Formula, System, Theory, Remark, "Segregation energy at the most stable site, relative to an interstitial site in bulk MoSi2 (negative = favourable) [eV]"
interstitial O at the coincidence interface of tetragonal MoSi2(110) with O-terminated α-quartz SiO2(0001), "one solute atom per 1.59 nm², matched at 9:7 surface cells, rotated by 19°, SiO2 strained by 4.4% and 4%", RPBE, "not checked against measurements; an idealized interface, with no sites tried inside the SiO2; the partner has distorted", -4.59
interstitial B at the coincidence interface of tetragonal MoSi2(110) with N-terminated wurtzite AlN(000-1), "one solute atom per 0.71 nm², matched at 4:9 surface cells, rotated by 0.1°, AlN strained by -2.8% and -3.1%", r²SCAN, "not checked against measurements; an idealized interface, with no sites tried inside the AlN", -2.42